DFT results

formula	space group	case	functional	Bader charge of the Gd atom (defect charge 0) [e]
ordered Sc₀.₁₂₅Al₀.₈₇₅N	Cm, monoclinic	Gd atom occupying a Sc lattice site, chemically ordered alloy	r2SCAN meta-GGA	1.84